With DFT (LDA), we obtain for WVS3Te [Pmn21] (remark: doubtful: it includes the strain energy of another functional's geometry) a formation energy of -0.8 eV per atom.
With DFT-PBE, we obtain for CrRu2Si [Fm-3m] (remark: not the ground state) a formation energy of -0.4 eV per atom.
Calculations on Ca2SbVO6 [P21/c] with DFT-PBE yield a formation energy of -2.4 eV per atom.
Calculations on ordered Cs0.5Rb0.5Fe2As2 [C2/m] (FM ordering) with DFT-PBEsol yield a formation energy of -0.3 eV per atom.
With DFT-PBEsol, we obtain for SrTi2GeO6 [P4/mmm] a formation energy of -2.7 eV per atom.
Calculations on ScY2AlO6 [Cm] with MACE-MPA-0 (machine-learned potential) yield a formation energy of -3.4 eV per atom.
Calculations on Ge2SiN4 [R3m] with SevenNet-0 (machine-learned potential) yield a formation energy of -0.3 eV per atom.
Calculations on ordered CdSe0.25Te0.75 [C2/m] with DFT-PBEsol yield a formation energy of -0.3 eV per atom.